Simulation summary

TiPd$_{3}$Zn [C2/m] by r2SCAN → D(E$_{F}$) 0.45 per eV per atom, unenhanced Sommerfeld coefficient γ 5.30 mJ/(mol K²)